[hybrid DFT (HSE06)] Al2Ga2BSb5 (R3m, no. 160): volume = 26.9 Å^3/atom
[DFT-LDA] Co3VSi4 (R3, no. 146): volume = 11.1 Å^3/atom